Calculations on a Si atom (bonded to 1 H at 1.47 Å, 2 O at 1.62 to 1.75 Å and 1 Si at 2.32 Å; bonded to the added H; 0.2 Å into the Si from the interface) at interstitial H (charge +1; 0.4 Å into the amorphous SiO2 from the interface) in a stack of SiO2 on Si(001) under 1.5% biaxial tension with HSE06 (remark: one small model of the interface; includes a wider rearrangement of the stack) yield an IAO atomic charge of silicon in the electronic ground state of 1.08 e.